Calculated properties

Task: estimate the r2SCAN result for LaOs2B2 [#139].
Answer: shear elastic modulus 51 GPa and Young's modulus E 135 GPa

Task: estimate the PBE result for LuMo2Si2 [#139].
Answer: net spin moment 0.00 μB/atom

Task: estimate the r2SCAN+U result for Mn7Al2O10 [#1].
Answer: net spin moment 0.00 μB/atom

Task: estimate the r2SCAN result for CuNiO2 [#12].
Answer: mass density 6.72 g/cm³, ΔE vs. competing phases 16 meV atom⁻¹ and atomization energy per atom 4.51 eV/atom

Task: estimate the HSE06 result for ZnBeS2 [#122].
Answer: computed band gap 4.15 eV

Q: What does r2SCAN give for BaCdAu2(CN)6 [Imm2]?
A: The atomic volume is 24.1 Å³/atom.

Q: What does PBE0 give for β-NaCaAlF6?
A: The formation energy per atom is -3.71 eV/atom.

Task: estimate the r2SCAN result for SrGe(BO3)2 [#14].
Answer: net spin moment 0.00 μB/atom

Task: estimate the PBE result for SmNi3Sn2 [#191].
Answer: atomic volume 18.1 Å³/atom

Q: What does r2SCAN give for SrIrIn4 [#51]?
A: The atomic volume is 24.2 Å³/atom.

Q: What does r2SCAN give for EuPd2AuSb [#129]?
A: The maximum local magnetic moment is 6.82 μ_B, the saturation magnetisation μ_0M_s is 0.75 T, the Fermi-level spin polarization magnitude is 46 % and the lowest energy among non-FM spin configurations, referenced to FM is 3 meV per magnetic atom.

Q: What does r2SCAN+rVV10 give for (NH4)2ReCl6 [#225]?
A: The formation energy per atom is -0.81 eV/atom.
As measured, (NH4)2ReCl6 (Fm-3m) has a formation enthalpy of -1056 kJ/mol.

Q: What does r2SCAN+rVV10 give for BeTe (beryllium telluride) [#216]?
A: The mass density is 5.06 g/cm³ and the atomization energy per atom is 3.66 eV/atom.
Experiment gives it a density of 5.09 g/cm³ (zincblende, calculated density) and a cohesive energy of 661 kJ/mol (heats of formation).

Q: What does PBEsol+DMFT at 600 K, paramagnetic give for V2OCl6 [C2/m] (double counting: following, kelvin: 600)?
A: The PM-phase electronic gap within DMFT is 0.5 eV, the max. long-lived local moment mz (DMFT, PM phase) is 1.1 μ_B and the maximum instantaneous local moment along a single axis (DMFT) is 1.70 μ_B.

Q: What does HSEsol give for RbTlSe2 [#140]?
A: The computed band gap is 1.98 eV.

Task: estimate the r2SCAN result for LiGdW2B6 [Pm].
Answer: formation energy per atom -0.41 eV/atom

Task: estimate the a test of r2SCAN's magnetic order (no splitting calculated) result for LiMnF4 [P21/c].
Answer: mean altermagnetic spin-splitting energy calculated with the HSE06 hybrid functional 0.000 eV

Q: What does r2SCAN give for Cd2(CN2)Cl2 [#12]?
A: The atomic volume is 16.9 Å³/atom.

Task: estimate the HSEsol result for CsCuTe [#194].
Answer: computed smallest direct gap 1.53 eV and mass density 5.50 g/cm³

Q: What does PBE give for CsKTe3 [#47]?
A: The atomic volume is 42.3 Å³/atom.

Task: estimate the PBE result for SrMnSi [#129].
Answer: atomic volume 24.2 Å³/atom

Q: What does HSE06 give for Cs2KYCl6 [Fm-3m]?
A: The computed smallest direct gap is 6.44 eV and the mass density is 2.81 g/cm³.

Task: estimate the r2SCAN result for FeNiPdPt [#47].
Answer: atomic volume 13.4 Å³/atom

Q: What does r2SCAN give for Ba2SrMoO6 [C2/m]?
A: The mass density is 5.84 g/cm³, the ΔE vs. competing phases is -16 meV atom⁻¹ and the atomization energy per atom is 5.72 eV/atom.

Task: estimate the PBE result for YFe2Co3 [#191].
Answer: formation energy per atom -0.14 eV/atom

Q: What does PBE give for LiAgMgS2 [#60]?
A: The net spin moment is 0.00 μB/atom.

Task: estimate the r2SCAN result for ordered Na0.5Li0.5MgBi [#164].
Answer: atomic volume 26.5 Å³/atom

Task: estimate the r2SCAN result for EuAl2H8 [#82].
Answer: formation energy per atom -0.23 eV/atom

Task: estimate the r2SCAN+rVV10 result for defect chalcopyrite mercury gallium selenide.
Answer: atomic volume 25.5 Å³/atom

Q: What does PBE give for brunogeierite (iron orthogermanate)?
A: The formation energy per atom is -1.23 eV/atom.

Q: What does r2SCAN give for TaFe3Sb2 [#115]?
A: The atomic volume is 17.3 Å³/atom.

Task: estimate the HSE06 result for BaYCuMnO5 [#129].
Answer: maximum local magnetic moment 3.15 μ_B, saturation magnetisation μ_0M_s 0.00 T and lowest energy among non-FM spin configurations, referenced to FM -12 meV per magnetic atom